Simulation summary

crystal; case; theory; remark; initial-state O 1s binding-energy shift (relative to its element's mean in the defect-free film) [eV]; initial-state O 1s binding-energy shift (relative to the same atom without the defect) [eV]
amorphous InGaZnO4 of low density (5.53 g/cm³); "O atom (of a hydroxyl; neighbours Zn at 1.99 Å (which has 4 O), Zn at 2.05 Å (4 O), In at 2.50 Å (4 O); H at 0.974 Å; 0.97 Å from the defect) at interstitial H (charge -1; as a hydroxyl; nearest metals Zn at 2.5 Å, Zn at 2.5 Å, In at 2.6 Å, Ga at 2.7 Å and Ga at 2.9 Å)"; r2SCAN; "not checked against measurements; a learned potential made the glass; metals trap two of the electrons, and in HSE06 such forms are almost never as stable as charge +1; without the cell's charged background, about 0.2 eV higher per unit of positive charge; with the core hole its sign may differ"; -0.07; 0.25